1. trigonal Co3Ni2Pt (space group P3m1, trigonal): HSE06 density of states within about 0.2 eV of the Fermi level 0.327 states/eV per atom, spin polarisation near the Fermi level -32.08 %, largest spin moment on one atom 2.134 μB
2. AlNZr3, (110) slab, about 10 Å thick: r²SCAN density of states within about 0.2 eV of the Fermi level 0.796 states/eV per atom
3. ScAgGa (space group P63/mmc), (11-20) surface, 6.7 Å film: GAM density of states within about 0.2 eV of the Fermi level 1.071 states/eV per atom
4. tetragonal BiO2Sc2 (space group I4/mmm, tetragonal), (101) face, 10.5 Å film: HSE06 (remark: doubtful) density of states within about 0.2 eV of the Fermi level 0.080 states/eV per atom